Calculated properties

Compound; Symmetry; Case; Theory; Volume per atom [Å^3/atom]
C₁₄H₄Te₁₂; P1̄; 4.5 GPa; r2SCAN+rVV10; 17.4